First-principles data

We ran r²SCAN on an O atom (bonded to 2 In and 2 Zn; 2.76 Å from the defect) at an O vacancy holding two H (charge +2; as one H on metal and a hydroxyl; the missing O was bonded to 3 In and 1 Ga; nearest metals In at 2.1 Å, In at 2.2 Å, Ga at 2.3 Å, In at 2.4 Å and Ga at 3.4 Å) in glassy InGaZnO₄ (remark: such values missed their lab check; a learned potential made the glass) and found that its quadrupole coupling C_Q of ¹⁷O is 1.93 MHz and its field-gradient asymmetry η is 0.35.